Task: estimate the r2SCAN result for MoOs5Si4 (No. 99).
Answer: atomic volume 13.1 Å3/atom

Task: estimate the HSE06 result for CsLiCdSe2 (No. 119).
Answer: computed electronic band gap 2.62 eV

Q: What does r2SCAN+U give for orthorhombic YMnO3 (No. 62)?
A: The E_f is -3.04 eV/atom.

Q: What does r2SCAN give for YZrFe8B2 (No. 191)?
A: The ρ is 7.06 g cm⁻³, the energy relative to competing phases is 100 meV/atom, the crystal binding energy relative to isolated atoms is 5.13 eV/atom and the DOS(E_F) is 0.52 per eV per atom.

Task: estimate the PBE result for CaMgIn (No. 189).
Answer: E_f -0.33 eV/atom

Task: estimate the r2SCAN+rVV10 result for NaBS2O8 (No. 13).
Answer: incompressibility 37 GPa

Q: What does r2SCAN give for InOsO4 (No. 113)?
A: The E_f is -1.40 eV/atom.

Task: estimate the rev-vdW-DF2 result for SnH4 (No. 88).
Answer: atomic volume 17.0 Å3/atom

Q: What does r2SCAN give for Mg2AgAu4Pb (No. 194)?
A: The computed electronic band gap is 0.00 eV.

Task: estimate the HSE06 result for KMgH3 (Pm-3m).
Answer: computed minimum vertical gap between the valence and conduction bands 5.85 eV

Q: What does r2SCAN give for K2NaOsO6 (No. 225)?
A: The total magnetic moment per atom is 0.10 Bohr magnetons per atom.

Q: What does HSE06 give for UOI (P4/nmm)?
A: The computed minimum vertical gap between the valence and conduction bands is 2.34 eV.